DFT results

We ran PET-OMat-S (machine-learned potential) on Pt_i⁰ in tetragonal Pt-Au compound PtAu2 (space group No. 139) (27-atom cell, Au-rich) and found that its E_f is 5.48 eV. We ran r2SCAN on a neutral Hf-on-Zr antisite in HfZrRuRh (space group F-43m) (32-atom cell, from the pure elements) and found that its E_f is -0.21 eV. When Va_O⁰ (next to 3 Ca and 3 V) in monoclinic calcium vanadium oxide Ca2VO3 (space group No. 12) (48-atom cell, from the pure elements) is calculated with r2SCAN+D3(BJ)-ATM, the E_f is 6.47 eV. When Zn_Pt⁰ (site 3 of 3) in orthorhombic Pt-Pd-Zn compound Pt5PdZn2 (space group No. 55) (32-atom cell, from the pure elements) is calculated with HSE06 (remark: doubtful: it includes the strain energy of another functional's geometry), the E_f is -0.93 eV. We ran N12 on a neutral Mo vacancy in W7Mo (space group R-3m) (32-atom cell, Mo-rich) (remark: doubtful: it includes the strain energy of another functional's geometry) and found that its E_f is 3.53 eV. When Vac_Hf⁰ in tetragonal hafnium tantalum niobium carbide Hf2TaNbC4 (space group No. 139) (32-atom cell, from the pure elements) is calculated with rVV10 (remark: doubtful: it includes the strain energy of another functional's geometry), the E_f is 6.08 eV. We ran PBEsol on Vac_Ca⁰ (next to 1 Ca, 3 La and 12 Ni) in rhombohedral Ca-La-Ni compound Ca3LaNi8 (space group No. 160) (36-atom cell, from the pure elements) and found that its E_f is 0.63 eV. When Hf_Rh⁰ in trigonal hafnium rhodium phosphide HfRhP (space group No. 157) (27-atom cell, from the pure elements) is calculated with SG4, the E_f is 1.46 eV. We ran SCAN+rVV10 on N_i⁰ in monoclinic Mg-Au-Zn compound MgAu6Zn5 (space group No. 12) (24-atom cell, from the pure elements) (remark: doubtful: it includes the strain energy of another functional's geometry) and found that its E_f is 1.66 eV. When Zn_Te⁰ in rhombohedral Sb2 Te1 Zn1 (space group No. 160) (28-atom cell, from the pure elements) is calculated with LDA (remark: doubtful: it includes the strain energy of another functional's geometry), the E_f is 2.68 eV. We ran r2SCAN+SOC on a neutral Mg-on-Rh antisite (14-fold site) in MgZr3Rh4 (space group R-3m) (32-atom cell, from the pure elements) (remark: doubtful: it includes the strain energy of another functional's geometry) and found that its E_f is 1.72 eV. When a neutral Ca-on-Zr antisite in CaZrF6 (space group Cmme) (32-atom cell, from the pure elements) is calculated with PET-OMat-S (machine-learned potential) (remark: doubtful: the cell's symmetry or starting geometry may have kept it from a lower structure), the E_f is 8.58 eV. When a neutral Ge-on-Si antisite in La2Ni2GeSi (space group P4mm) (24-atom cell, from the pure elements) is calculated with PBEsol, the E_f is 0.06 eV. When Sn_Ge⁰ (next to 1 Se and 5 Te) in monoclinic Ge4 Se1 Sn2 Te5 (space group No. 6) (24-atom cell, from the pure elements) is calculated with LDA (remark: doubtful: it includes the strain energy of another functional's geometry), the E_f is -0.42 eV. When a neutral Y interstitial in Y3RhGa3Si2 (space group P31m) (27-atom cell, from the pure elements) is calculated with HSE06 (remark: doubtful: it includes the strain energy of another functional's geometry), the E_f is 6.00 eV. We ran PBEsol on a neutral Sn interstitial in La3Zn2Sn2 (space group Immm) (35-atom cell, from the pure elements) (remark: doubtful: a label or description may not fit the structure that was computed) and found that its E_f is -0.28 eV. When Vac_S⁰ (site 4 of 5) in trigonal Mo2 S5 Te3 Ti2 (space group No. 156) (36-atom cell, from the pure elements) is calculated with HSE06 (remark: doubtful: it includes the strain energy of another functional's geometry), the E_f is 3.15 eV. We ran r2SCAN+D3(BJ) on Se_i⁰ in tetragonal Ca1 Cu2 O4 Sb2 Se2 (space group No. 139) (44-atom cell, from the pure elements) and found that its E_f is 1.50 eV. When Te_Ti⁰ (7-fold site) in rhombohedral titanium telluride Ti2Te3 (space group No. 148) (30-atom cell, Te-rich) is calculated with r2SCAN, the E_f is 2.15 eV. We ran PBEsol on a neutral In-on-As antisite (site 2 of 3) in In8N3As5 (space group Pmm2) (32-atom cell, from the pure elements) and found that its E_f is 1.62 eV. When Zr_Nb⁰ in rhombohedral C2 N2 Nb1 Zr3 (space group No. 166) (32-atom cell, from the pure elements) is calculated with r2SCAN, the E_f is -0.64 eV. When Vac_Al⁰ (next to 6 Al, 4 Rh and 4 Ru) in tetragonal Ru-Rh-Ni-Al compound RuRh2NiAl4 (space group No. 99) (32-atom cell, from the pure elements) is calculated with r2SCAN+SOC (remark: doubtful), the E_f is 4.03 eV. When Vac_Ca⁰ in tetragonal calcium platinum nickel nitride Ca2PtNiN (space group No. 123) (30-atom cell, from the pure elements) is calculated with r2SCAN, the E_f is 4.02 eV. When Vac_Ba⁰ in orthorhombic Ba-Hg compound BaHg2 (space group No. 74) (24-atom cell, Ba-rich) is calculated with r2SCAN+SOC (remark: doubtful: it includes the strain energy of another functional's geometry), the E_f is 2.63 eV. We ran r2SCAN on Fe_Ni⁰ (next to 4 Fe and 8 Pt) in monoclinic Fe-Pt-Ni compound Fe2Pt4Ni3 (space group No. 12) (36-atom cell, from the pure elements) and found that its E_f is -0.17 eV. When Vac_In⁰ in hexagonal C2 In1 Si1 Zr4 (space group No. 187) (32-atom cell, from the pure elements) is calculated with SG4 (remark: doubtful: it includes the strain energy of another functional's geometry), the E_f is 2.98 eV. When Vac_Pd⁰ in tetragonal Ta-Pd-Zn compound TaPdZn2 (space group No. 123) (32-atom cell, from the pure elements) is calculated with MACE-MPA-0 (machine-learned potential), the E_f is 1.54 eV. We ran SevenNet-0+D3(BJ) (machine-learned potential) on a neutral O vacancy (site 4 of 4) in GeSiO4 (space group Pc) (24-atom cell, from the pure elements) and found that its E_f is 3.42 eV. When Sc_Sn⁰ (7-fold site) in rhombohedral Sc-Ir-Sn compound Sc2Ir3Sn2 (space group No. 160) (28-atom cell, from the pure elements) is calculated with LDA (remark: doubtful: it includes the strain energy of another functional's geometry), the E_f is -0.66 eV. We ran mBEEF on a neutral Ce vacancy in CeOsSi3 (space group I4mm) (25-atom cell, from the pure elements) (remark: doubtful: it includes the strain energy of another functional's geometry) and found that its E_f is 5.01 eV. When Vac_Ge⁰ in orthorhombic Ge2 N8 Si3 Zr1 (space group No. 44) (28-atom cell, from the pure elements) is calculated with r2SCAN, the E_f is 6.93 eV. When Vac_Rb⁰ (site 1 of 2) in monoclinic rubidium thorium tin sulfide Rb2ThSnS4 (space group No. 10) (32-atom cell, from the pure elements) is calculated with PBEsol, the E_f is 2.41 eV.